Calculated properties

## YPtGa4 in Cmcm
GGA-PBEsol results
lowest optical phonon frequency at Γ (imaginary shown as negative): 51.62 cm⁻¹